Relaxed structures from a DFT study of these cases:
- Si on Ga's site with added H near the interface of Al2O3 on GaN(0001)
- Si on Ga's site near the interface of Al2O3 on GaN(0001)

They can include metastable forms and reference structures, such as a clean host or a free molecule. Learned potentials proposed many of the starting structures, and made any amorphous part.

A periodic cell (Al52Ga74H5N75O79Si, charge +2), relaxed in r2SCAN:
286
Lattice="11.4785 0 0 -0.4415 11.47 0 -0.3313 -0.3754 23.6772" pbc="T T T"
N 7.858 5.5 0.043
N 0.792 10.089 0.04
N 8.739 2.459 0.114
N 2.523 4.007 0.087
N 10.951 4.789 0.131
N 6.538 0.175 0.239
N 0.336 1.69 0.195
N 4.745 6.267 0.172
N 6.961 8.556 0.155
N 3.902 9.367 0.191
N 1.683 7.064 0.255
N 10.041 7.834 0.297
N 9.152 10.889 0.289
Ga 5.158 1.486 0.669
Ga 2.158 2.195 0.701
Ga 7.354 3.74 0.667
Ga 4.311 4.47 0.747
Ga 2.544 10.63 0.736
Ga 8.301 0.735 0.848
Ga 10.474 3.011 0.765
Ga 1.222 5.246 0.799
Ga 9.572 6.006 0.802
Ga 6.554 6.752 0.767
Ga 3.48 7.575 0.815
Ga 0.34 8.357 0.825
Ga 5.668 9.829 0.821
Ga 10.964 11.34 0.788
Ga 8.682 9.085 0.885
N 5.188 1.443 2.674
N 2.115 2.203 2.685
N 10.508 2.973 2.726
N 7.402 3.731 2.677
N 4.31 4.493 2.717
N 1.23 5.269 2.75
N 6.533 6.789 2.734
N 2.545 10.626 2.712
N 10.956 11.379 2.74
N 8.295 0.693 2.783
N 9.617 6.019 2.761
N 3.437 7.566 2.762
N 0.356 8.332 2.769
N 8.728 9.094 2.818
N 5.65 9.856 2.767
Ga 3.436 0.937 3.335
Ga 5.646 3.221 3.319
Ga 2.552 3.983 3.349
Ga 4.767 6.276 3.346
Ga 6.516 0.185 3.354
Ga 0.355 1.698 3.351
Ga 8.731 2.488 3.36
Ga 10.945 4.751 3.38
Ga 7.844 5.501 3.351
Ga 1.674 7.048 3.388
Ga 10.064 7.805 3.384
Ga 6.959 8.569 3.395
Ga 3.872 9.36 3.36
Ga 0.798 10.114 3.372
Ga 9.187 10.887 3.391
N 6.535 0.178 5.316
N 3.429 0.929 5.326
N 0.353 1.682 5.333
N 8.75 2.469 5.328
N 5.653 3.229 5.293
N 2.544 3.991 5.319
N 10.95 4.745 5.346
N 7.86 5.52 5.313
N 4.765 6.292 5.31
N 6.972 8.589 5.348
N 3.866 9.36 5.334
N 0.79 10.106 5.329
N 1.663 7.052 5.358
N 10.079 7.812 5.355
N 9.207 10.881 5.361
Ga 8.305 0.682 5.947
Ga 5.21 1.45 5.908
Ga 2.107 2.215 5.949
Ga 7.42 3.741 5.937
Ga 4.321 4.503 5.909
Ga 6.539 6.794 5.937
Ga 3.441 7.562 5.939
Ga 5.641 9.868 5.941
Ga 2.535 10.615 5.941
Ga -0.065 -0.096 5.976
Ga 10.514 2.961 5.969
Ga 1.227 5.265 5.979
Ga 9.621 6.023 5.954
Ga 0.354 8.339 5.968
Ga 8.749 9.09 5.96
N 8.332 0.655 7.913
N 5.204 1.439 7.875
N 2.11 2.211 7.929
N 10.542 2.928 7.944
N 7.436 3.739 7.896
N 4.319 4.511 7.862
N 9.639 6.037 7.913
N 6.553 6.814 7.888
N 3.433 7.571 7.896
N 8.771 9.091 7.918
N 5.612 9.882 7.9
N 1.219 5.288 7.963
N 0.395 8.466 7.989
N 2.407 10.585 7.97
N -0.39 11.273 8.01
Ga 3.459 0.945 8.449
Ga 6.54 0.187 8.527
Ga 8.75 2.447 8.537
Ga 5.651 3.246 8.472
Ga 2.58 3.999 8.537
Ga 7.862 5.536 8.545
Ga 4.785 6.297 8.476
Ga 6.976 8.614 8.503
Ga 3.861 9.343 8.535
Ga 0.375 1.674 8.635
Ga 10.914 4.745 8.578
Ga 1.695 7.075 8.576
Ga 10.067 7.805 8.586
Si 0.803 10.082 8.594
Ga 9.215 10.857 8.577
H 2.285 0.644 10.157
N 5.632 3.258 10.399
N 4.799 6.316 10.399
N 6.998 8.672 10.434
N 0.817 10.036 10.403
N 6.473 0.235 10.476
N 3.233 0.878 10.486
N 8.743 2.443 10.476
N 2.61 4.01 10.508
N 10.877 4.744 10.549
N 7.825 5.537 10.508
N 10.073 7.758 10.53
N 3.871 9.349 10.472
N 9.229 10.888 10.516
N 0.376 1.651 10.64
N 1.701 7.048 10.552
Ga 7.408 3.733 11.039
Ga 1.212 5.242 11.009
Ga 4.394 4.568 11.073
Ga 6.526 6.872 11.066
Ga 3.506 7.556 11.088
Ga 8.774 9.11 11.097
Ga 5.648 9.905 11.069
Ga 8.294 0.665 11.175
Ga 5.287 1.554 11.176
Ga 10.469 2.937 11.154
Ga 0.326 8.226 11.239
Ga 2.106 2.343 11.304
Ga 9.538 6.019 11.286
Ga 2.563 10.483 11.258
Ga -0.511 11.282 11.282
H 8.264 0.555 12.703
O 7.286 3.343 12.846
O 1.083 5.042 12.832
O 6.586 7.395 12.82
O 4.774 1.919 12.865
O 4.755 4.768 12.915
O 3.878 7.51 12.883
O 9.077 8.958 12.911
O 5.323 10.001 12.869
O -0.202 10.671 13.025
O 1.812 2.487 13.105
O 10.369 3.014 13.074
O 9.033 6.128 13.128
O 0.235 7.861 13.135
O 2.552 10.813 13.078
Al 5.568 3.289 13.744
Al 8.14 7.672 13.669
Al 0.452 3.636 13.831
Al 5.301 8.382 13.816
Al 8.691 2.91 13.887
Al 4.022 6.071 13.919
Al 0.835 6.391 13.945
Al 4.162 10.89 13.948
Al 10.563 9.19 14.077
Al 1.115 11.145 14.314
Al 2.763 2.414 14.624
O 8.628 1.327 14.721
O -0.295 5.225 14.819
O 2.425 6.195 14.755
O 6.962 8.627 14.842
Al 9.331 5.739 14.927
O 5.505 0.507 14.989
O 4.099 3.564 14.989
O 5.085 6.863 15.047
O 4.255 9.425 14.974
O 0.379 0.794 15.14
O 9.656 7.63 15.086
O 3.008 0.727 15.201
O 6.645 2.983 15.202
O 8.967 4.018 15.178
O 0.688 9.627 15.217
O 9.428 10.251 15.187
Al 10.109 0.507 15.363
O 1.3 3.164 15.403
Al 7.009 1.176 15.587
O 7.522 5.948 15.631
Al 7.953 9.646 15.939
Al 6.5 7.323 16.13
Al 7.449 4.228 16.286
Al 4.489 0.842 16.507
Al 2.411 6.497 16.51
O 7.243 11.104 16.545
Al -0.169 5.057 16.64
Al 0.572 1.965 16.658
Al 4.335 3.963 16.725
Al 4.061 9.159 16.669
O 10.287 1.435 16.838
O 2.571 8.225 16.825
O 9.718 5.827 16.94
O 0.73 6.5 16.874
Al 0.964 9.111 16.888
Al 9.618 7.613 17.031
O 7.964 8.27 17.067
O 6.134 1.446 17.197
O 3.786 2.366 17.265
O 5.319 8.052 17.345
O 5.912 4.529 17.354
O 3.217 5.212 17.401
O 10.753 8.919 17.426
O -0.059 3.545 17.522
O 3.966 10.759 17.452
O 8.486 3.828 17.767
Al 9.545 2.47 18.037
Al 7.135 0.376 18.079
O 1.485 1.379 18.1
O 1.544 9.858 18.469
Al 9.046 5.365 18.697
O 8.477 1.197 18.764
Al 3.291 2.327 18.97
O 9.688 7.223 18.985
Al 5.062 7.68 19.066
Al 10.258 9.316 19.116
Al 1.517 -0.02 19.207
Al 5.881 4.643 19.192
O 5.891 10.801 19.246
O 2.116 3.677 19.338
O 8.664 10.127 19.349
O -0.645 11.026 19.315
Al 0.29 3.475 19.402
O 10.692 4.968 19.448
Al 2.913 5.321 19.377
O 4.634 6.012 19.413
O 1.66 6.645 19.446
O 3.733 8.816 19.414
Al 4.078 10.658 19.363
O 10.549 2.198 19.512
O 3.38 0.61 19.593
Al 1.93 8.449 19.649
Al 9.845 0.505 19.685
O 4.797 3.274 19.656
O 7.521 5.213 19.702
Al -0.208 6.672 19.818
O 6.488 8.1 19.937
Al 7.097 9.697 19.871
O 0.1 8.506 20.075
O 1.571 -0.278 21.139
O 6.722 2.088 21.346
O 0.527 3.631 21.317
O 3.033 5.138 21.302
O 3.966 10.624 21.323
O 9.311 0.63 21.418
Al 5.231 2.942 21.55
O 5.794 4.771 21.532
O 2.028 8.649 21.471
O 3.398 2.291 21.552
O 8.953 3.861 21.584
Al 7.593 5.133 21.645
O 10.774 6.323 21.56
O 7.229 9.762 21.641
Al 3.155 0.462 21.675
O 8.012 6.921 21.728
O 4.82 7.644 21.744
O 10.018 9.264 21.745
Al 0.465 9.594 21.763
Al 8.339 2.135 21.897
Al 2.226 3.645 21.872
Al 10.597 4.525 21.923
Al 6.623 8.071 21.886
Al 4.468 5.897 21.983
Al 3.654 9.005 22.009
Al 9.619 7.528 22.145
Al 8.754 10.479 22.145
H 6.245 -0.229 22.894
H -0.014 1.296 22.85
H 1.35 6.714 22.911
N 3.09 0.515 23.656
N 5.258 2.866 23.656

A periodic cell (Al52Ga74H5N75O79Si, charge +1, net moment 1 μB), relaxed in r2SCAN:
286
Lattice="11.4785 0 0 -0.4415 11.47 0 -0.3313 -0.3754 23.6772" pbc="T T T"
N 7.858 5.504 0.041
N 0.795 10.089 0.027
N 8.729 2.468 0.086
N 2.526 4.017 0.075
N 10.952 4.801 0.114
N 6.953 8.555 0.145
N 6.525 0.173 0.219
N 0.335 1.699 0.173
N 4.745 6.27 0.175
N 1.689 7.062 0.246
N 3.906 9.363 0.185
N 10.043 7.833 0.274
N 9.147 10.892 0.277
Ga 5.155 1.49 0.669
Ga 2.168 2.202 0.671
Ga 10.461 3.025 0.731
Ga 7.349 3.745 0.667
Ga 2.552 10.634 0.719
Ga 8.283 0.746 0.812
Ga 4.311 4.473 0.752
Ga 1.222 5.247 0.799
Ga 9.573 6.011 0.799
Ga 6.552 6.753 0.772
Ga 3.48 7.578 0.822
Ga 0.339 8.35 0.805
Ga 5.666 9.83 0.826
Ga 10.964 11.344 0.765
Ga 8.678 9.074 0.858
N 2.134 2.216 2.639
N 8.264 0.714 2.738
N 5.178 1.449 2.669
N 10.482 2.999 2.679
N 7.391 3.738 2.675
N 4.306 4.498 2.719
N 1.225 5.27 2.75
N 6.525 6.791 2.737
N 0.348 8.319 2.742
N 2.555 10.634 2.684
N 10.948 11.387 2.719
N 9.61 6.026 2.757
N 3.431 7.572 2.768
N 8.714 9.073 2.779
N 5.645 9.86 2.77
Ga 3.427 0.941 3.337
Ga 0.36 1.75 3.254
Ga 5.639 3.222 3.331
Ga 0.813 10.099 3.315
Ga 9.133 10.881 3.294
Ga 6.502 0.195 3.363
Ga 8.723 2.492 3.352
Ga 2.55 3.984 3.357
Ga 10.936 4.757 3.383
Ga 7.838 5.505 3.359
Ga 4.76 6.279 3.358
Ga 1.666 7.051 3.399
Ga 10.059 7.811 3.385
Ga 6.952 8.57 3.403
Ga 3.864 9.367 3.377
N 0.363 1.78 5.193
N 9.11 10.867 5.23
N 6.513 0.189 5.322
N 3.408 0.928 5.322
N 8.746 2.468 5.321
N 5.643 3.223 5.301
N 2.541 3.992 5.326
N 10.938 4.756 5.347
N 7.853 5.519 5.319
N 4.756 6.295 5.318
N 3.848 9.372 5.349
N 0.797 10.094 5.255
N 1.649 7.061 5.368
N 10.072 7.825 5.359
N 6.962 8.589 5.354
Ga 11.35 -0.036 5.614
Ga 8.294 0.68 5.949
Ga 5.179 1.446 5.948
Ga 7.412 3.735 5.949
Ga 4.317 4.501 5.925
Ga 6.531 6.795 5.949
Ga 2.088 2.207 5.961
Ga 10.514 2.96 5.969
Ga 1.22 5.266 5.986
Ga 9.614 6.033 5.967
Ga 3.432 7.569 5.953
Ga 0.345 8.367 5.985
Ga 8.742 9.109 5.961
Ga 5.63 9.875 5.955
Ga 2.5 10.628 5.974
H -0.387 11.321 7.388
N 8.333 0.645 7.92
N 5.159 1.422 7.903
N 2.087 2.193 7.939
N 7.432 3.726 7.906
N 4.321 4.503 7.873
N 9.637 6.04 7.926
N 6.553 6.808 7.897
N 3.433 7.567 7.908
N 8.775 9.104 7.927
N 5.615 9.881 7.91
N 10.55 2.914 7.951
N 1.217 5.279 7.967
N 0.399 8.468 8.026
N 2.384 10.568 8.011
Ga 5.642 3.222 8.504
Ga 2.58 3.983 8.547
Ga 4.782 6.289 8.493
Ga 6.976 8.609 8.516
N -0.377 11.244 8.458
Ga 6.523 0.195 8.559
Ga 3.405 0.93 8.608
Ga 8.755 2.438 8.555
Ga 10.912 4.74 8.591
Ga 7.858 5.525 8.561
Ga 1.699 7.056 8.598
Ga 10.068 7.809 8.613
Ga 3.866 9.341 8.557
Ga 9.161 10.846 8.685
Ga 0.391 1.711 8.751
Si 0.857 10.023 8.755
N 5.645 3.248 10.427
N 4.793 6.313 10.414
N 7.001 8.657 10.448
N 6.498 0.241 10.501
N 8.754 2.442 10.493
N 2.613 3.965 10.51
N 7.829 5.53 10.521
N 3.872 9.364 10.489
N 0.858 9.975 10.525
N 3.404 0.919 10.554
N 10.883 4.737 10.563
N 1.711 7.015 10.572
N 10.084 7.757 10.559
N 9.198 10.879 10.612
N 0.365 1.653 10.713
Ga 1.234 5.199 11.019
Ga 7.403 3.717 11.056
Ga 4.392 4.55 11.075
Ga 6.522 6.859 11.078
Ga 3.507 7.573 11.102
Ga 8.768 9.093 11.141
Ga 5.654 9.915 11.07
Ga 8.265 0.678 11.227
Ga 5.168 1.516 11.169
Ga 10.473 2.936 11.192
Ga 2.588 10.607 11.235
Ga 2.154 2.219 11.262
Ga 9.543 6.012 11.293
Ga 0.353 8.197 11.289
Ga -0.502 11.269 11.313
H 8.242 0.646 12.756
O 1.104 5.022 12.846
O 6.596 7.383 12.837
O 4.825 1.919 12.938
O 7.326 3.382 12.878
O 4.778 4.771 12.915
O 3.89 7.502 12.898
O 5.346 9.994 12.88
O 9.086 8.942 12.951
O 1.857 2.466 13.085
O 10.393 3.007 13.111
O 9.048 6.121 13.145
O -0.205 10.668 13.068
O 2.571 10.83 13.097
O 0.245 7.842 13.175
Al 5.611 3.301 13.748
Al 8.145 7.653 13.69
Al 0.508 3.594 13.822
Al 5.306 8.38 13.819
Al 8.717 2.907 13.911
Al 4.04 6.058 13.927
Al 4.185 10.899 13.947
Al 0.853 6.367 13.958
Al 10.579 9.186 14.097
Al 1.144 11.139 14.317
Al 2.835 2.407 14.581
O 8.659 1.331 14.766
O -0.276 5.22 14.839
O 2.441 6.188 14.769
Al 9.356 5.731 14.932
O 6.972 8.62 14.86
O 5.54 0.476 15.022
O 4.13 3.595 14.999
O 4.26 9.422 14.976
O 5.095 6.855 15.064
O 9.671 7.62 15.112
O 3.043 0.736 15.227
O 0.412 0.787 15.158
O 6.668 2.979 15.224
O 8.989 4.016 15.206
O 0.712 9.625 15.235
O 9.447 10.244 15.218
Al 10.143 0.499 15.383
O 1.356 3.149 15.394
Al 7.03 1.175 15.604
O 7.541 5.948 15.643
Al 7.963 9.643 15.952
Al 6.509 7.318 16.137
Al 7.468 4.226 16.297
Al 4.507 0.84 16.512
Al 2.429 6.494 16.517
Al 0.62 1.967 16.65
Al -0.153 5.06 16.649
O 7.26 11.098 16.569
Al 4.352 3.967 16.731
Al 4.076 9.162 16.668
O 2.591 8.22 16.844
O 10.333 1.424 16.86
O 0.75 6.498 16.899
Al 0.982 9.104 16.897
O 9.735 5.825 16.965
Al 9.629 7.61 17.035
O 7.976 8.269 17.085
O 6.15 1.448 17.215
O 3.812 2.37 17.273
O 5.929 4.534 17.364
O 3.233 5.212 17.416
O 5.332 8.057 17.351
O 10.772 8.908 17.438
O -0.03 3.546 17.521
O 3.981 10.755 17.465
O 8.504 3.823 17.783
Al 9.572 2.469 18.034
Al 7.151 0.378 18.09
O 1.517 1.392 18.119
O 1.561 9.86 18.475
Al 9.058 5.363 18.705
O 8.496 1.202 18.765
Al 3.29 2.324 18.964
O 9.699 7.228 19.004
Al 5.072 7.68 19.066
Al 10.269 9.311 19.12
Al 1.532 -0.02 19.211
Al 5.89 4.646 19.195
O 2.127 3.682 19.348
O 5.907 10.802 19.256
O -0.63 11.025 19.311
Al 0.307 3.474 19.4
Al 2.93 5.322 19.376
O 4.648 6.016 19.418
O 3.748 8.817 19.424
O 8.678 10.129 19.351
Al 4.095 10.657 19.364
O 10.568 2.199 19.516
O 10.706 4.966 19.455
O 1.676 6.647 19.455
O 3.399 0.61 19.604
Al 9.862 0.506 19.68
O 4.797 3.284 19.66
O 7.529 5.217 19.706
Al 1.947 8.449 19.651
Al -0.19 6.673 19.815
O 6.5 8.096 19.935
Al 7.111 9.69 19.864
O 0.117 8.51 20.078
O 1.582 -0.277 21.135
O 6.72 2.092 21.328
O 0.534 3.631 21.316
O 3.042 5.144 21.302
O 3.981 10.623 21.325
O 9.316 0.633 21.41
O 3.401 2.296 21.549
Al 5.231 2.947 21.545
O 5.8 4.775 21.535
O 2.04 8.652 21.471
O 8.958 3.867 21.573
Al 7.596 5.136 21.647
O 10.789 6.329 21.554
O 7.235 9.76 21.635
Al 3.17 0.464 21.663
O 8.017 6.923 21.723
O 4.827 7.642 21.739
O 10.022 9.268 21.731
Al 0.475 9.593 21.754
Al 8.338 2.14 21.875
Al 2.233 3.652 21.864
Al 10.604 4.532 21.908
Al 6.626 8.07 21.882
Al 4.474 5.899 21.987
Al 3.666 9.004 22.007
Al 9.625 7.53 22.126
Al 8.758 10.481 22.133
H -0.014 1.303 22.828
H 6.211 -0.239 22.875
H 1.367 6.706 22.903
N 3.096 0.516 23.635
N 5.256 2.87 23.651

A periodic cell (Al52Ga74H5N75O79Si), relaxed in r2SCAN:
286
Lattice="11.4785 0 0 -0.4415 11.47 0 -0.3313 -0.3754 23.6772" pbc="T T T"
N 7.871 5.496 0.043
N 0.805 10.082 0.038
N 8.746 2.454 0.107
N 2.532 4.01 0.085
N 10.963 4.785 0.132
N 6.543 0.166 0.235
N 0.349 1.687 0.183
N 4.753 6.264 0.18
N 6.964 8.55 0.154
N 3.911 9.361 0.203
N 1.69 7.06 0.272
N 10.058 7.824 0.292
N 9.162 10.881 0.279
Ga 5.169 1.48 0.687
Ga 2.175 2.193 0.699
Ga 7.361 3.736 0.679
Ga 8.306 0.727 0.846
Ga 10.482 3.004 0.768
Ga 4.32 4.465 0.761
Ga 1.229 5.24 0.822
Ga 9.585 5.998 0.818
Ga 6.563 6.746 0.782
Ga 3.487 7.571 0.839
Ga 0.348 8.358 0.848
Ga 5.675 9.826 0.844
Ga 2.55 10.625 0.758
Ga 10.974 11.335 0.789
Ga 8.69 9.071 0.88
N 5.198 1.436 2.679
N 2.143 2.205 2.659
N 10.509 2.967 2.71
N 7.397 3.73 2.671
N 4.314 4.49 2.723
N 6.533 6.781 2.741
N 2.538 10.622 2.725
N 10.955 11.375 2.722
N 8.295 0.686 2.766
N 1.228 5.263 2.765
N 9.621 6.004 2.769
N 3.437 7.564 2.78
N 0.355 8.336 2.786
N 8.722 9.063 2.795
N 5.649 9.855 2.782
Ga 0.378 1.7 3.33
Ga 5.648 3.212 3.343
Ga 6.53 0.186 3.395
Ga 3.444 0.934 3.356
Ga 8.731 2.481 3.365
Ga 2.556 3.977 3.369
Ga 10.942 4.726 3.418
Ga 7.845 5.492 3.372
Ga 4.766 6.271 3.369
Ga 1.667 7.047 3.415
Ga 10.062 7.793 3.405
Ga 6.957 8.563 3.414
Ga 3.867 9.363 3.394
Ga 0.782 10.128 3.421
Ga 9.179 10.863 3.372
N 0.437 1.715 5.247
N 6.556 0.183 5.345
N 3.448 0.921 5.33
N 8.715 2.487 5.299
N 5.64 3.221 5.308
N 2.553 4.002 5.331
N 7.849 5.517 5.329
N 4.756 6.291 5.325
N 9.16 10.791 5.285
N 10.938 4.7 5.372
N 1.647 7.056 5.375
N 10.073 7.782 5.368
N 6.946 8.573 5.36
N 3.849 9.368 5.358
N 0.741 10.145 5.367
Ga 4.322 4.499 5.936
Ga 11.293 0.006 6.028
Ga 8.385 0.68 6
Ga 5.215 1.433 5.959
Ga 2.131 2.21 5.957
Ga 10.508 2.845 6.022
Ga 7.409 3.731 5.954
Ga 1.207 5.253 5.994
Ga 9.625 5.99 5.977
Ga 6.528 6.787 5.961
Ga 3.429 7.565 5.958
Ga 0.337 8.363 5.99
Ga 8.733 9.061 5.962
Ga 5.637 9.883 5.969
Ga 2.499 10.63 5.98
H 10.166 1.114 6.739
N 5.151 1.426 7.915
N 2.087 2.198 7.933
N 7.42 3.728 7.917
N 4.317 4.502 7.884
N 9.626 6.043 7.937
N 6.545 6.81 7.91
N 3.429 7.566 7.911
N 8.758 9.094 7.925
N 5.601 9.88 7.925
N 8.262 0.642 7.979
N 10.543 2.984 8.014
N 1.216 5.29 7.974
N 0.391 8.448 8.011
N 2.399 10.57 7.999
N -0.377 11.229 8.083
Ga 5.634 3.218 8.518
Ga 2.566 3.984 8.54
Ga 4.774 6.29 8.497
Ga 6.967 8.619 8.522
Ga 6.493 0.194 8.596
Ga 3.398 0.933 8.591
Ga 0.349 1.648 8.636
Ga 8.752 2.436 8.558
Ga 10.913 4.766 8.614
Ga 7.852 5.524 8.565
Ga 1.693 7.066 8.592
Ga 10.056 7.813 8.598
Ga 3.854 9.341 8.556
Si 0.806 10.065 8.632
Ga 9.206 10.871 8.591
N 4.78 6.319 10.419
N 0.817 10.009 10.432
N 3.394 0.922 10.542
N 8.741 2.448 10.504
N 5.627 3.244 10.451
N 2.601 3.974 10.502
N 7.817 5.532 10.532
N 10.069 7.759 10.547
N 6.982 8.669 10.458
N 3.855 9.365 10.489
N 9.212 10.88 10.538
N 6.466 0.254 10.551
N 0.341 1.626 10.631
N 10.88 4.755 10.592
N 1.703 7.028 10.571
Ga 1.231 5.212 11.022
Ga 7.393 3.715 11.058
Ga 4.377 4.556 11.076
Ga 6.509 6.866 11.076
Ga 3.495 7.58 11.107
Ga 8.763 9.109 11.106
Ga 5.629 9.922 11.092
Ga 8.274 0.668 11.197
Ga 5.125 1.527 11.206
Ga 2.115 2.212 11.186
Ga 10.477 2.929 11.153
Ga 0.337 8.222 11.245
Ga 2.55 10.606 11.185
Ga 9.535 6.02 11.292
Ga -0.512 11.265 11.265
H 8.32 0.589 12.73
O 6.572 7.388 12.839
O 7.315 3.351 12.882
O 4.792 4.797 12.913
O 1.144 5.011 12.854
O 3.872 7.507 12.907
O 9.07 8.944 12.928
O 5.309 9.999 12.899
O 4.7 1.994 12.986
O 1.842 2.424 13.016
O -0.213 10.644 13.029
O 10.416 2.997 13.093
O 9.03 6.127 13.146
O 0.233 7.831 13.146
O 2.546 10.803 13.058
Al 8.128 7.66 13.67
Al 5.618 3.337 13.762
Al 0.551 3.559 13.796
Al 5.285 8.389 13.823
Al 8.744 2.905 13.889
Al 4.034 6.063 13.933
Al 0.856 6.365 13.944
Al 4.132 10.902 13.976
Al 10.571 9.169 14.068
Al 1.134 11.105 14.273
Al 2.945 2.364 14.429
O 8.676 1.335 14.755
O -0.267 5.227 14.84
O 2.436 6.199 14.778
Al 9.357 5.737 14.923
O 6.969 8.623 14.858
O 5.573 0.471 15
O 4.143 3.624 14.992
O 4.239 9.422 14.994
O 0.439 0.759 15.137
O 5.088 6.863 15.072
O 9.669 7.626 15.105
O 3.111 0.695 15.158
O 6.665 2.979 15.234
O 8.984 4.022 15.184
O 0.715 9.6 15.216
O 9.456 10.245 15.196
O 1.434 3.1 15.329
Al 10.166 0.499 15.362
Al 7.052 1.175 15.593
O 7.536 5.947 15.651
Al 7.978 9.64 15.936
Al 6.509 7.322 16.135
Al 7.472 4.224 16.294
Al 4.538 0.837 16.5
Al 2.428 6.495 16.523
Al 0.675 1.974 16.606
Al -0.148 5.082 16.646
O 7.283 11.095 16.56
Al 4.349 3.965 16.725
Al 4.079 9.16 16.685
O 10.37 1.449 16.822
O 0.746 6.527 16.906
O 2.599 8.217 16.857
Al 0.98 9.086 16.885
O 9.734 5.829 16.957
Al 9.631 7.615 17.032
O 7.981 8.275 17.081
O 6.175 1.437 17.209
O 3.836 2.358 17.267
O 5.931 4.525 17.37
O 3.231 5.21 17.419
O 5.342 8.057 17.36
O 10.768 8.918 17.434
O 0.035 3.559 17.488
O 3.998 10.761 17.469
O 8.525 3.816 17.77
Al 9.591 2.457 18.011
Al 7.172 0.364 18.082
O 1.543 1.378 18.093
O 1.563 9.852 18.468
O 8.524 1.19 18.745
Al 9.069 5.359 18.698
Al 3.31 2.313 18.956
O 9.706 7.225 19
Al 5.081 7.676 19.074
Al 10.283 9.312 19.122
Al 1.549 -0.024 19.201
Al 5.9 4.636 19.201
O 2.148 3.67 19.346
O 5.926 10.8 19.258
O -0.616 11.027 19.311
Al 0.327 3.48 19.38
O 10.727 4.967 19.421
Al 2.941 5.315 19.382
O 4.658 6.01 19.42
O 3.758 8.818 19.42
O 8.692 10.125 19.359
Al 4.11 10.658 19.373
O 10.591 2.202 19.49
O 1.689 6.64 19.46
O 3.408 0.604 19.605
Al 9.88 0.51 19.683
O 4.812 3.27 19.667
O 7.544 5.205 19.706
Al 1.956 8.447 19.65
Al -0.183 6.668 19.814
O 6.509 8.093 19.943
Al 7.126 9.684 19.872
O 0.127 8.502 20.076
O 1.594 -0.285 21.138
O 6.739 2.091 21.337
O 0.545 3.634 21.308
O 3.055 5.133 21.306
O 3.99 10.618 21.332
O 9.332 0.632 21.41
O 5.811 4.772 21.536
O 2.051 8.646 21.473
O 3.41 2.285 21.561
Al 5.243 2.938 21.56
O 8.975 3.858 21.58
O 10.79 6.312 21.551
O 7.25 9.756 21.64
Al 3.175 0.455 21.685
Al 7.611 5.13 21.657
O 8.029 6.92 21.729
O 4.834 7.64 21.746
O 10.037 9.259 21.736
Al 0.489 9.588 21.77
Al 8.353 2.134 21.9
Al 2.242 3.643 21.876
Al 10.618 4.517 21.933
Al 6.637 8.067 21.896
Al 4.483 5.894 21.997
Al 3.671 9.002 22.027
Al 9.64 7.521 22.145
Al 8.775 10.476 22.141
H -0.001 1.294 22.839
H 6.238 -0.244 22.892
H 1.357 6.71 22.928
N 3.104 0.504 23.656
N 5.266 2.861 23.654
